Computed values

Within DD-PBE0 on HSE06 geometries, the magnesium–lanthanum complex (Mg_{Hf}–La_{Hf}) in ferroelectric orthorhombic HfO2 (charge 0, spin 1/2, about C1 symmetry, nucleus: O with 3 Hf at 2.05 to 2.24 Å, 2.48 Å from the atom with the most spin) (remark: the electron may be partly the host's own) is found to have an a_iso(¹⁷O) of -22.6 MHz, a ¹⁷O anisotropic HFCC A_aniso (A∥ = A_iso + 2A_aniso) of -20.8 MHz, a ¹⁷O quadrupolar coupling constant CQ of 2.18 MHz and a spin density integrated over the atom's Voronoi cell of 0.122 electrons.